First-principles data

When the (100) surface plane of o-hafnium oxide (Pca2₁) (7.8 Å film) is calculated with HSE06@PBE, the calculated band gap Eg is 5.93 eV. When bulk HfO2 (phase not stated) is measured, the band gap is 5.6 eV.